DFT results

| formula | system | theory | remark | core-level Zn 2p binding-energy shift (relative to its element's mean in the defect-free film) [eV] |
|---|---|---|---|---|
| amorphous form of InGaZnO4 | Zn atom (neighbours O at 1.98, 2.00 and 2.00 Å; H at 1.66 Å; nearest metal Zn at 2.66 Å; 1.66 Å from the defect) at an O vacancy holding two H (charge +2; as one H on metal and a hydroxyl; the missing O was bonded to 1 Ga and 3 Zn; nearest metals Zn at 1.8 Å, Zn at 1.9 Å, Zn at 2.7 Å, Ga at 3.1 Å and In at 3.4 Å) | r2SCAN ΔSCF | not checked against measurements; a learned potential made the glass; without the cell's charged background, about 0.2 eV higher per unit of positive charge | 0.44 |